Relaxed structures from a DFT study of these cases:
- an O vacancy with added H and F near the interface of amorphous HfO2 on amorphous SiO2
- an O vacancy near the interface of amorphous HfO2 on amorphous SiO2

They can include metastable forms and reference structures, such as a clean host or a free molecule. Learned potentials proposed many of the starting structures, and made any amorphous part.

A periodic cell (FHHf40O149Si35, charge +2), relaxed in r2SCAN:
226
Lattice="11 0 0 0 11 0 0 0 24.3671" pbc="T T T"
O 7.04 3.687 0.105
Hf 8.033 7.372 0.116
Si 8.014 2.38 0.194
Hf 3.28 10.745 0.25
O 0.803 8.665 0.517
O 1.195 3.294 0.573
O 7.052 1.25 0.941
Hf 4.341 7.591 0.904
O 9.322 2.817 1.098
Hf 10.612 4.645 1.142
O 6.249 8.035 1.243
O 1.574 0.259 1.322
Hf 10.795 10.29 1.271
O 8.719 5.828 1.448
O 9.047 8.716 1.4
Hf 7.276 10.087 1.481
O 3.97 0.871 1.882
O 3.392 9.256 1.908
O 9.078 0.149 2
Hf 2.234 2.127 2.059
O 0.631 5.921 2.312
O 4.202 3.357 2.475
O 3.442 6.692 2.484
Hf 5.677 1.941 2.648
O 5.84 10.782 2.918
O 0.226 1.626 3.004
O 7.393 3.002 2.979
O 0.211 9.112 2.98
Hf 9.26 1.901 3.102
Hf 7.889 4.972 3.125
O 9.818 4.159 3.246
Hf 1.66 7.65 3.217
O 7.573 9.161 3.316
O 1.683 3.602 3.41
Hf 9.351 8.282 3.42
Hf 3.719 10.471 3.504
Hf 3.952 5.031 3.633
O 5.953 5.464 3.599
O 2.581 1.053 3.953
Hf 0.377 5.03 4.337
O 8.324 6.644 4.279
O 8.19 0.61 4.387
O 10.919 7.12 4.461
O 2.731 8.788 4.517
O 5.391 1.673 4.599
O 2.19 6.014 4.629
Hf 6.689 10.124 4.843
Hf 1.113 2.04 4.95
O 9.949 2.359 5.229
O 4.694 10.188 5.223
O 3.885 3.876 5.333
O 9.284 9.082 5.341
O 6.163 8.193 5.443
O 7.596 4.405 5.453
O 0.254 0.214 5.57
Hf 6.54 6.223 5.597
O 4.484 6.295 5.561
O 1.257 3.895 5.837
Hf 9.193 0.4 6.109
O 10.155 5.294 6.071
Hf 4.152 8.363 6.117
Hf 9.844 7.32 6.246
Hf 4.44 2.152 6.26
O 2.416 1.605 6.606
Hf 9.02 3.641 6.561
Hf 2.767 5.162 6.565
O 7.314 10.67 6.722
O 8.033 6.789 7.027
Hf 0.923 10.133 7.042
O 0.484 8.106 7.149
O 8.406 1.839 7.302
O 2.828 9.663 7.299
O 4.878 0.549 7.535
O 5.905 2.876 7.518
O 3.223 6.988 7.518
O 9.932 10.365 7.757
O 3.409 3.677 7.948
O 5.094 8.748 7.922
O 1.256 5.533 8.02
O 0.049 2.994 8.085
O 5.83 5.719 8.052
Hf 6.728 0.971 8.236
Hf 1.873 2.216 8.494
O 8.785 4.231 8.544
O 1.106 0.325 8.649
Hf 1.653 7.428 8.759
Hf 7.809 6.081 8.904
Hf 4.007 10.303 8.92
Hf 5.149 4.007 9.106
Hf 10.856 4.619 9.215
O 9.815 6.512 9.216
Hf 4.858 7.309 9.307
O 3.424 1.335 9.527
O 6.062 10.473 9.649
O 6.92 7.627 9.75
O 3.166 8.451 9.667
O 0.457 8.911 9.716
Hf 10.323 10.627 9.708
O 8.397 1.052 9.804
O 6.014 2.295 10.01
O 3.83 5.658 9.966
O 6.841 4.735 10.212
O 1.475 3.575 10.304
O 1.074 6.284 10.51
Hf 7.981 3.113 10.552
O 9.052 9.228 10.63
H 8.056 0.647 10.666
O 9.887 3.755 10.901
Hf 10.38 7.621 10.943
O 10.921 0.965 10.979
Hf 7.026 9.277 11.011
F 4.065 3.621 11.171
O 5.098 8.256 11.258
O 3.833 10.522 11.257
Hf 4.18 1.534 11.414
Hf 2.493 5.145 11.477
Hf 0.301 2.625 11.876
O 8.954 6.585 11.923
O 7.49 10.969 12.004
Si 4.17 9.232 12.184
O 2.417 1.897 12.339
O 7.867 2.498 12.381
O 0.361 7.877 12.597
O 5.494 1.5 12.842
Si 7.078 1.202 12.983
O 1.029 4.368 12.966
O 3.463 5.91 12.999
O 7.288 8.205 12.971
O 2.957 8.641 13.052
O 5.293 9.734 13.286
Si 8.401 7.033 13.357
O 0.329 1.873 13.722
Si 1.861 1.412 13.84
O 2.022 10.839 13.938
Si 6.173 8.665 14.136
O 9.647 4.183 14.235
O 7.691 5.864 14.199
Si 0.071 7.623 14.16
O 9.462 7.794 14.32
Si 0.238 4.585 14.434
Si 4.312 6.043 14.37
O 5.342 7.321 14.366
Si 2.335 9.345 14.397
O 7.507 0.871 14.494
O 5.061 4.615 14.579
O 0.454 6.159 14.677
O 2.788 2.162 14.895
O 0.985 8.677 14.959
Si 8.401 4.742 15.149
O 7.042 9.383 15.282
O 3.443 9.332 15.566
O 7.216 3.775 15.713
O 3.469 6.307 15.74
Si 7.669 10.854 15.727
O 0.703 3.864 15.79
Si 5.601 3.911 15.953
O 4.934 2.462 16.26
O 9.202 10.908 16.256
Si 3.387 2.01 16.394
O 9.141 5.407 16.413
O 0.297 1.444 16.845
O 3.082 0.522 16.909
O 6.79 0.308 16.991
Si 0.884 2.957 17.116
Si 3.37 9.955 17.067
O 5.089 4.845 17.192
Si 4.215 6.225 17.193
O 2.488 2.943 17.366
O 5.321 7.389 17.409
Si 10.005 0.661 17.461
O 4.761 9.865 17.798
Si 8.922 5.714 17.981
O 2.361 9.075 17.964
O 7.609 6.568 18.172
Si 6.189 10.414 18.183
O 9.144 1.808 18.252
O 3.118 6.492 18.349
O 0.14 3.495 18.454
O 10.188 6.549 18.505
O 7.054 9.076 18.496
Si 6.453 7.568 18.558
O 10.377 10.569 18.597
O 8.688 4.342 18.792
Si 2.596 7.881 19.048
Si 9.68 3.112 19.073
O 6.036 0.318 19.485
O 1.209 7.584 19.748
Si 10.666 7.222 19.883
O 5.91 7.181 20.039
Si 9.907 10.197 20.107
O 3.624 8.384 20.212
O 9.868 8.59 20.24
O 8.449 10.784 20.471
Si 7.045 0.537 20.704
O 9.696 2.881 20.691
O 7.223 2.124 20.839
O 10.459 6.153 21.094
Si 4.729 7.569 21.078
O 10.961 10.882 21.141
Si 8.388 2.877 21.654
O 3.974 6.274 21.695
O 6.329 10.985 22.035
O 7.843 4.345 22.05
O 5.407 8.5 22.249
Si 0.443 0.327 22.603
O 0.995 1.868 22.605
Si 10.67 6.58 22.641
O 1.048 7.499 22.574
O 5.213 4.21 22.684
O 2.606 4.111 22.783
Si 3.893 5.141 22.866
Si 6.115 9.745 23.01
O 1.746 10.283 22.965
O 8.579 2.062 23.066
O 9.436 7.459 23.148
Si 6.694 4.626 23.169
Si 1.963 2.815 23.517
Si 1.614 8.656 23.507
O 6.757 6.161 23.589
O 10.796 5.349 23.7
O 7.49 9.357 23.797
O 10.432 10.997 23.794
O 3.198 8.606 23.858
O 3.062 1.802 24.167
O 3.936 5.921 24.281
O 5.237 10.274 24.293

A periodic cell (FHHf40O149Si35, charge +2), relaxed in r2SCAN:
226
Lattice="11 0 0 0 11 0 0 0 24.3671" pbc="T T T"
O 7.029 3.697 0.105
Hf 8.023 7.375 0.123
Si 7.997 2.387 0.2
Hf 3.278 10.75 0.254
O 0.794 8.674 0.524
O 1.187 3.296 0.578
Hf 4.329 7.59 0.912
O 7.036 1.26 0.951
O 9.307 2.823 1.102
Hf 10.603 4.645 1.147
O 6.237 8.034 1.241
O 1.572 0.262 1.315
Hf 10.787 10.305 1.28
O 9.037 8.728 1.393
O 8.71 5.849 1.478
Hf 7.26 10.091 1.481
O 3.964 0.875 1.889
O 3.384 9.259 1.91
O 9.059 0.151 1.995
Hf 2.224 2.122 2.063
O 0.64 5.907 2.309
O 4.193 3.361 2.495
O 3.436 6.69 2.494
Hf 5.666 1.944 2.673
O 5.822 10.781 2.931
O 0.209 1.599 2.996
O 7.38 3.014 2.988
O 0.199 9.118 2.981
Hf 9.246 1.902 3.098
O 9.812 4.159 3.248
Hf 7.885 4.979 3.158
Hf 1.643 7.649 3.218
O 7.548 9.147 3.306
O 1.66 3.579 3.422
Hf 9.334 8.281 3.403
Hf 3.71 10.466 3.512
O 5.947 5.473 3.628
Hf 3.95 5.036 3.651
O 2.56 1.038 3.948
Hf 0.377 5.02 4.339
O 8.32 6.655 4.315
O 8.161 0.608 4.372
O 10.904 7.115 4.434
O 2.728 8.775 4.515
O 5.373 1.675 4.622
O 2.18 6.007 4.638
Hf 6.671 10.108 4.844
Hf 1.106 2.021 4.956
O 9.951 2.346 5.211
O 4.676 10.188 5.242
O 9.256 9.094 5.316
O 3.89 3.876 5.353
O 7.601 4.41 5.464
O 6.138 8.183 5.453
O 0.249 0.199 5.606
Hf 6.518 6.213 5.633
O 4.459 6.299 5.578
O 1.257 3.882 5.846
Hf 9.177 0.384 6.081
O 10.156 5.297 6.062
Hf 4.125 8.364 6.122
Hf 9.808 7.315 6.213
Hf 4.444 2.152 6.298
O 2.418 1.601 6.61
Hf 9.038 3.629 6.561
Hf 2.757 5.155 6.577
O 7.287 10.664 6.72
O 8.021 6.787 7.045
O 0.445 8.084 7.126
Hf 0.847 10.125 7.115
O 8.389 1.833 7.251
O 2.766 9.656 7.354
O 3.212 6.985 7.54
O 4.875 0.546 7.58
O 5.921 2.859 7.564
O 9.842 10.333 7.744
O 5.07 8.748 7.928
O 3.409 3.666 7.952
O 1.243 5.538 8.037
O 5.815 5.713 8.043
O 0.022 3.028 8.066
Hf 6.762 0.946 8.258
Hf 1.839 2.229 8.476
O 8.789 4.23 8.53
O 0.956 0.405 8.656
Hf 1.616 7.449 8.749
Hf 7.798 6.043 8.908
Hf 3.995 10.291 8.93
Hf 5.141 3.986 9.133
Hf 10.835 4.629 9.23
O 9.785 6.504 9.263
Hf 4.814 7.281 9.287
O 3.339 1.293 9.533
O 3.139 8.431 9.688
O 0.387 8.951 9.655
O 6.072 10.429 9.688
Hf 10.169 10.712 9.706
O 8.375 1.09 9.781
O 6.892 7.594 9.765
O 3.828 5.628 9.971
O 5.917 2.249 10.069
O 6.846 4.666 10.177
O 1.454 3.577 10.3
Hf 7.998 3.015 10.532
O 1.067 6.316 10.52
O 8.995 9.246 10.657
O 9.87 3.718 10.904
Hf 10.38 7.67 10.941
Hf 6.974 9.191 10.996
O 10.852 0.922 11.063
H 7.942 0.471 11.215
F 4.025 3.616 11.206
O 3.841 10.507 11.247
O 5.064 8.198 11.263
Hf 4.175 1.53 11.386
Hf 2.469 5.152 11.48
Hf 0.304 2.605 11.876
O 8.982 6.605 11.947
O 7.522 0.031 12.023
Si 4.166 9.217 12.174
O 2.402 1.878 12.331
O 7.816 2.532 12.413
O 0.355 7.947 12.601
O 5.443 1.478 12.881
Si 7.023 1.276 13.047
O 1.019 4.367 12.957
O 3.444 5.922 12.998
O 7.308 8.214 12.985
O 2.974 8.655 13.08
O 5.347 9.731 13.22
Si 8.427 7.047 13.377
O 0.332 1.893 13.74
Si 1.861 1.419 13.843
O 2.008 10.846 13.965
Si 6.178 8.665 14.133
O 9.637 4.188 14.238
O 7.699 5.891 14.221
Si 0.082 7.646 14.16
O 9.475 7.819 14.346
Si 0.23 4.589 14.423
Si 4.298 6.056 14.365
O 5.33 7.335 14.352
Si 2.346 9.358 14.42
O 7.479 0.871 14.519
O 5.053 4.632 14.579
O 0.451 6.166 14.642
O 2.795 2.173 14.89
O 1.011 8.666 14.986
Si 8.4 4.752 15.158
O 7.024 9.389 15.291
O 3.468 9.358 15.578
O 7.205 3.789 15.712
O 3.458 6.326 15.734
O 0.698 3.883 15.787
Si 7.651 10.854 15.755
Si 5.591 3.932 15.955
O 4.929 2.481 16.265
O 9.185 10.919 16.271
Si 3.381 2.027 16.395
O 9.146 5.399 16.427
O 0.282 1.46 16.846
O 3.079 0.539 16.916
O 6.764 0.31 17.009
Si 0.872 2.974 17.113
Si 3.365 9.973 17.082
O 5.077 4.866 17.191
Si 4.2 6.245 17.19
O 2.476 2.958 17.363
O 5.302 7.411 17.408
Si 9.995 0.677 17.472
O 4.738 9.881 17.846
Si 8.91 5.724 17.989
O 2.344 9.087 17.959
O 7.588 6.573 18.15
Si 6.174 10.421 18.211
O 9.133 1.825 18.259
O 3.098 6.505 18.343
O 0.128 3.514 18.451
O 10.167 6.569 18.514
O 7.041 9.083 18.508
Si 6.439 7.574 18.557
O 10.368 10.585 18.606
O 8.677 4.359 18.812
Si 2.58 7.893 19.046
Si 9.672 3.128 19.081
O 6.031 0.332 19.507
O 1.195 7.6 19.749
Si 10.653 7.236 19.892
O 5.896 7.179 20.036
Si 9.901 10.211 20.117
O 3.613 8.39 20.207
O 9.856 8.604 20.25
O 8.445 10.798 20.483
Si 7.043 0.553 20.722
O 9.695 2.891 20.698
O 7.221 2.14 20.846
O 10.451 6.163 21.099
Si 4.717 7.577 21.077
O 10.959 10.891 21.147
Si 8.387 2.89 21.663
O 3.962 6.285 21.698
O 6.327 0.002 22.053
O 7.843 4.358 22.056
O 5.398 8.516 22.238
Si 0.441 0.333 22.61
O 0.994 1.874 22.609
Si 10.66 6.586 22.649
O 1.039 7.503 22.584
O 5.208 4.22 22.676
O 2.599 4.117 22.786
Si 3.886 5.147 22.866
Si 6.109 9.751 23.013
O 1.742 10.286 22.969
O 8.57 2.07 23.073
Si 6.687 4.635 23.168
O 9.426 7.464 23.153
Si 1.96 2.82 23.523
Si 1.606 8.662 23.516
O 6.748 6.17 23.587
O 10.781 5.352 23.705
O 10.428 0.005 23.8
O 7.482 9.357 23.797
O 3.192 8.609 23.863
O 3.06 1.808 24.171
O 3.93 5.922 24.283
O 5.235 10.275 24.301

A periodic cell (FHHf40O149Si35), relaxed in r2SCAN:
226
Lattice="11 0 0 0 11 0 0 0 24.3671" pbc="T T T"
O 7.031 3.711 0.058
Hf 8.043 7.361 0.111
Si 7.964 2.38 0.157
Hf 3.32 10.769 0.193
O 1.182 3.242 0.545
O 0.767 8.736 0.52
O 6.993 1.282 0.919
Hf 4.334 7.609 0.864
O 9.296 2.81 1.024
Hf 10.602 4.628 1.116
O 1.65 0.244 1.235
O 6.251 8.02 1.171
Hf 10.809 10.41 1.342
O 9.053 8.729 1.35
Hf 7.262 10.102 1.435
O 8.728 5.866 1.482
O 8.996 0.162 1.927
O 3.981 0.906 1.851
O 3.448 9.278 1.857
Hf 2.203 2.076 2.051
O 0.689 5.855 2.247
O 4.194 3.405 2.508
O 3.481 6.72 2.46
Hf 5.66 1.971 2.678
O 0.169 1.378 2.826
O 5.838 10.793 2.897
O 7.383 3.039 2.958
O 0.217 9.145 2.959
Hf 9.258 1.903 3.052
O 9.837 4.133 3.183
Hf 7.926 4.991 3.211
Hf 1.669 7.658 3.195
O 7.556 9.119 3.242
Hf 9.362 8.272 3.348
O 1.531 3.438 3.401
Hf 3.732 10.452 3.487
Hf 4.049 5.103 3.654
O 6.011 5.528 3.655
O 2.553 1.006 3.914
O 8.203 0.608 4.304
Hf 0.429 4.988 4.29
O 8.389 6.683 4.324
O 10.958 7.114 4.353
O 2.768 8.77 4.45
O 5.377 1.696 4.62
O 2.226 5.992 4.569
Hf 6.695 10.081 4.772
Hf 1.176 1.995 5.018
O 10.08 2.332 5.101
O 9.32 9.125 5.241
O 4.71 10.166 5.197
O 3.923 3.907 5.309
O 7.697 4.444 5.446
O 6.181 8.174 5.42
O 4.489 6.323 5.591
O 0.375 0.17 5.734
Hf 6.576 6.242 5.721
O 1.322 3.892 5.809
Hf 9.306 0.304 5.964
O 10.228 5.325 5.973
Hf 9.877 7.336 6.166
Hf 4.147 8.387 6.169
Hf 4.489 2.206 6.334
Hf 9.162 3.644 6.544
Hf 2.802 5.193 6.558
O 7.381 10.587 6.604
O 2.472 1.646 6.655
O 8.473 1.829 7.007
O 8.107 6.875 7.051
O 0.451 8.148 7.103
O 2.765 9.605 7.403
Hf 0.873 10.184 7.379
O 4.914 0.595 7.486
O 6.008 2.875 7.617
O 3.296 6.972 7.6
O 9.803 10.447 7.785
O 3.5 3.738 7.921
O 1.262 5.605 7.935
O 5.156 8.776 7.868
Hf 6.878 0.933 7.978
O 0.128 3.092 8.031
O 5.95 5.725 7.965
O 8.919 4.339 8.428
Hf 1.94 2.261 8.558
Hf 1.666 7.519 8.724
O 0.91 0.556 8.851
Hf 7.876 6.122 8.943
Hf 4.241 10.242 9.037
Hf 5.236 4.153 9.075
Hf 10.925 4.706 9.186
O 9.873 6.595 9.2
Hf 4.868 7.447 9.435
O 8.413 1.32 9.558
O 0.391 9.053 9.577
O 6.258 10.818 9.556
O 3.422 1.406 9.689
O 3.134 8.489 9.733
O 6.91 7.596 9.844
Hf 9.988 10.883 9.782
H 5.957 1.422 10.118
O 6.969 4.633 10.118
O 4.006 5.528 10.147
O 1.499 3.583 10.292
O 5.833 2.378 10.363
O 1.134 6.34 10.414
Hf 8.092 2.993 10.623
O 8.968 9.335 10.635
O 9.922 3.814 10.893
Hf 10.351 7.775 10.854
Hf 6.775 9.358 10.931
O 10.597 1.01 11.276
O 4.179 10.555 11.35
Hf 4.035 1.6 11.637
Hf 2.525 5.336 11.619
O 4.985 8.117 11.599
O 8.885 6.639 11.718
Hf 0.351 2.7 11.819
F 3.734 3.652 11.861
O 7.199 10.878 12.158
O 7.833 2.425 12.439
Si 4.165 9.273 12.378
O 2.191 1.582 12.474
O 0.379 7.658 12.532
O 1.08 4.404 12.908
O 5.402 1.578 13.032
O 7.221 8.184 12.961
O 2.702 9.063 13.014
Si 6.979 1.175 13.065
O 3.395 6.2 13.162
Si 8.322 6.982 13.177
O 5.154 9.685 13.627
O 0.309 2.362 13.908
Si 1.6 1.383 14.012
O 7.644 5.741 13.957
Si 0.026 7.368 14.083
O 9.424 7.625 14.178
Si 6.237 8.65 14.215
O 1.161 10.861 14.188
O 9.575 4.081 14.32
Si 0.214 4.303 14.431
Si 1.954 9.471 14.404
Si 4.294 6.155 14.506
O 7.508 0.908 14.574
O 4.92 4.654 14.635
O 5.453 7.304 14.627
O 0.366 5.927 14.656
O 0.878 8.425 14.948
O 2.748 1.837 15.021
Si 8.326 4.779 15.081
O 7.223 9.361 15.286
O 3.09 9.656 15.514
O 7.148 3.834 15.7
Si 7.822 10.835 15.715
O 0.664 3.866 15.942
Si 5.543 3.912 15.948
O 3.465 6.395 15.894
O 9.393 10.913 16.147
O 4.95 2.425 16.217
O 8.931 5.622 16.327
Si 3.435 1.947 16.492
O 0.455 1.39 16.911
Si 3.431 9.995 17.038
O 7.091 0.229 17.098
Si 0.965 2.933 17.208
O 5.026 4.764 17.247
O 4.99 9.759 17.246
O 3.252 0.571 17.298
Si 4.196 6.164 17.329
Si 10.113 0.615 17.427
O 2.575 2.993 17.377
O 5.34 7.256 17.641
Si 8.953 5.725 17.93
O 2.572 9.057 18.014
Si 6.235 10.298 18.076
O 9.237 1.763 18.19
O 10.261 6.522 18.443
O 3.094 6.426 18.491
O 7.686 6.499 18.471
O 0.262 3.381 18.6
O 8.809 4.276 18.608
O 7.019 8.984 18.605
O 10.401 10.508 18.578
Si 6.483 7.468 18.75
Si 9.731 3.05 19.048
Si 2.641 7.872 19.113
O 5.88 0.182 19.375
O 1.193 7.709 19.737
Si 10.673 7.227 19.836
Si 9.844 10.166 20.067
O 5.945 7.116 20.236
O 9.802 8.555 20.192
O 3.669 8.379 20.275
O 8.363 10.756 20.328
Si 6.925 0.446 20.575
O 7.101 2.034 20.744
O 9.584 2.822 20.653
O 10.502 6.155 21.051
Si 4.709 7.528 21.185
O 10.829 10.863 21.158
Si 8.252 2.798 21.581
O 3.878 6.251 21.716
O 7.725 4.279 21.942
O 6.25 10.861 21.913
O 5.358 8.421 22.39
O 0.958 1.864 22.549
Si 0.391 0.325 22.594
Si 10.662 6.576 22.614
O 1.028 7.508 22.593
O 5.159 4.208 22.685
O 2.547 4.105 22.766
Si 3.832 5.12 22.886
O 1.702 10.288 22.905
O 8.448 2.01 23.005
Si 6.124 9.712 23.006
Si 6.657 4.624 23.122
O 9.408 7.438 23.091
Si 1.936 2.782 23.48
O 6.777 6.156 23.526
Si 1.569 8.694 23.515
O 10.769 5.336 23.663
O 7.521 9.364 23.749
O 10.426 0.055 23.831
O 3.164 8.641 23.836
O 3.083 1.782 24.048
O 3.895 5.912 24.286
O 5.29 10.297 24.288

A periodic cell (FHHf40O149Si35), relaxed in r2SCAN:
226
Lattice="11 0 0 0 11 0 0 0 24.3671" pbc="T T T"
O 7.004 3.706 0.042
Si 7.946 2.382 0.146
Hf 8.035 7.358 0.104
Hf 3.3 10.79 0.179
O 1.172 3.248 0.527
O 0.744 8.755 0.51
Hf 4.324 7.634 0.847
O 6.979 1.286 0.919
O 9.281 2.811 1.007
Hf 10.587 4.637 1.112
O 1.63 0.276 1.212
O 6.244 8.022 1.167
O 9.035 8.733 1.348
Hf 10.796 10.432 1.325
Hf 7.249 10.102 1.44
O 8.716 5.854 1.452
O 3.967 0.923 1.832
O 8.987 0.169 1.931
O 3.411 9.29 1.858
Hf 2.196 2.103 2.035
O 0.672 5.886 2.228
O 3.48 6.736 2.441
O 4.19 3.42 2.491
Hf 5.653 1.984 2.647
O 0.162 1.412 2.828
O 7.371 3.056 2.947
O 0.217 9.185 2.945
O 5.814 10.798 2.893
Hf 9.24 1.919 3.046
O 9.829 4.147 3.169
Hf 7.916 5.014 3.209
Hf 1.669 7.695 3.166
O 7.541 9.147 3.249
Hf 9.356 8.317 3.35
O 1.524 3.473 3.368
Hf 3.724 10.474 3.48
Hf 4.048 5.126 3.637
O 6.003 5.549 3.643
O 2.545 1.031 3.9
O 8.182 0.632 4.307
Hf 0.419 5.029 4.264
O 8.402 6.712 4.29
O 10.97 7.16 4.338
O 2.762 8.791 4.444
O 2.223 6.017 4.546
O 5.367 1.692 4.589
Hf 6.675 10.109 4.786
Hf 1.147 2.024 4.98
O 10.048 2.35 5.086
O 9.301 9.163 5.238
O 4.683 10.203 5.213
O 3.926 3.916 5.303
O 7.701 4.48 5.419
O 6.158 8.197 5.411
O 4.469 6.345 5.564
O 0.336 0.209 5.699
Hf 6.572 6.26 5.738
O 1.321 3.914 5.767
O 10.225 5.357 5.941
Hf 9.258 0.345 5.987
Hf 9.886 7.372 6.145
Hf 4.137 8.401 6.153
Hf 4.476 2.19 6.285
Hf 9.167 3.664 6.524
Hf 2.799 5.212 6.52
O 2.45 1.653 6.628
O 7.341 10.655 6.616
O 8.123 6.948 7.015
O 8.469 1.864 7.057
O 0.437 8.218 7.088
Hf 0.858 10.257 7.334
O 2.722 9.57 7.423
O 4.889 0.656 7.537
O 6.013 2.924 7.526
O 3.357 6.951 7.639
O 5.143 8.828 7.838
O 9.801 10.433 7.787
O 0.102 3.133 7.934
O 1.26 5.654 7.878
O 6.011 5.766 7.883
O 3.478 3.791 7.953
Hf 6.853 0.97 8.058
O 8.926 4.417 8.374
Hf 1.914 2.277 8.537
Hf 1.685 7.603 8.654
O 0.847 0.595 8.829
Hf 7.886 6.179 8.904
Hf 5.311 4.088 9.001
Hf 10.906 4.707 9.13
Hf 4.258 10.28 9.051
O 9.893 6.657 9.182
H 3.15 5.379 9.444
Hf 4.889 7.507 9.383
O 6.343 10.684 9.485
O 8.413 1.325 9.604
O 0.403 9.053 9.645
O 3.34 1.379 9.653
O 3.141 8.52 9.739
O 6.911 7.634 9.815
Hf 9.981 10.855 9.8
O 6.981 4.725 10.069
O 3.816 5.566 10.128
O 1.408 3.56 10.229
O 5.741 2.549 10.285
O 1.142 6.346 10.285
Hf 7.971 2.992 10.638
O 9.017 9.277 10.68
O 9.87 3.761 10.84
Hf 10.431 7.695 10.85
Hf 6.834 9.374 10.927
O 10.624 0.943 11.311
O 4.279 10.648 11.313
Hf 4.133 1.773 11.516
O 8.903 6.581 11.638
O 5.022 8.167 11.563
Hf 0.326 2.668 11.768
F 3.549 3.791 11.913
Hf 2.236 5.535 11.891
O 7.246 10.883 12.173
Si 4.224 9.357 12.322
O 2.221 1.621 12.422
O 7.813 2.449 12.466
O 0.691 7.094 12.501
O 7.277 8.16 12.941
O 2.741 9.13 12.916
O 5.403 1.605 12.997
O 0.971 4.378 12.954
Si 6.97 1.18 13.069
Si 8.384 6.961 13.103
O 3.374 6.291 13.288
O 5.202 9.686 13.607
O 0.334 2.347 13.924
O 9.614 7.632 13.928
Si 1.66 1.383 13.95
O 7.737 5.759 13.955
Si 0.168 7.174 14.057
Si 6.29 8.647 14.185
O 1.222 10.858 14.174
Si 2.019 9.465 14.335
O 9.537 3.994 14.472
Si 0.174 4.147 14.535
O 7.481 0.922 14.589
Si 4.331 6.199 14.586
O 5.518 7.312 14.643
O 4.926 4.686 14.681
O 0.348 5.794 14.818
O 0.972 8.349 14.791
O 2.777 1.836 14.997
Si 8.322 4.817 15.147
O 7.288 9.351 15.246
O 3.139 9.572 15.471
Si 7.833 10.833 15.703
O 7.141 3.89 15.762
O 0.647 3.729 16.041
Si 5.537 3.906 15.978
O 3.537 6.448 15.988
O 9.404 10.911 16.132
O 4.993 2.395 16.173
O 8.857 5.763 16.356
Si 3.488 1.894 16.454
O 0.52 1.256 16.986
Si 3.489 9.914 16.994
O 7.083 0.176 17.091
O 3.367 0.495 17.222
O 5.033 9.606 17.246
Si 1.022 2.797 17.286
O 4.973 4.677 17.305
Si 10.128 0.543 17.444
O 2.632 2.887 17.402
Si 4.262 6.135 17.41
O 5.508 7.114 17.683
Si 9.021 5.733 17.959
O 2.591 9.032 17.992
Si 6.267 10.205 18.064
O 9.272 1.7 18.212
O 10.351 6.52 18.433
O 8.949 4.223 18.484
O 3.18 6.447 18.57
O 7.112 8.924 18.583
O 10.35 10.404 18.573
O 0.351 3.233 18.697
O 7.814 6.431 18.721
Si 6.587 7.414 18.831
Si 9.782 2.99 19.055
Si 2.675 7.896 19.141
O 5.882 0.078 19.364
Si 10.716 7.214 19.849
O 1.228 7.726 19.764
Si 9.825 10.12 20.085
O 9.817 8.513 20.239
O 5.969 7.159 20.3
O 3.694 8.433 20.297
O 8.343 10.698 20.366
Si 6.903 0.396 20.571
O 7.078 1.988 20.71
O 9.546 2.82 20.652
O 10.537 6.127 21.048
O 10.816 10.87 21.136
Si 4.705 7.554 21.214
Si 8.206 2.775 21.562
O 3.856 6.272 21.703
O 7.669 4.255 21.911
O 6.203 10.85 21.915
O 0.937 1.876 22.529
O 5.335 8.412 22.452
Si 0.37 0.338 22.576
Si 10.659 6.569 22.61
O 1.016 7.515 22.594
O 5.125 4.222 22.681
O 2.519 4.125 22.75
Si 3.803 5.14 22.875
O 1.679 10.301 22.889
O 8.406 1.998 22.99
Si 6.108 9.717 23.028
Si 6.629 4.623 23.109
O 9.395 7.423 23.076
Si 1.919 2.793 23.459
O 6.771 6.153 23.514
Si 1.547 8.712 23.507
O 10.767 5.331 23.657
O 10.402 0.068 23.811
O 3.14 8.669 23.832
O 7.514 9.377 23.75
O 3.075 1.793 24.011
O 3.87 5.939 24.27
O 5.277 10.3 24.312
